First-principles data

Crystal & Case & Method & Computed minimum direct band gap [eV] & measured \\
\hline
zinc-blende carborundum & (110) biaxial strain, ε$_{∥}$ = +1.5%, ε$_{⊥}$ = 0 & PBEsol+D3 & 4.266 & unstrained SiC (3C, F-43m): smallest direct gap 6.0 eV (298 K) \\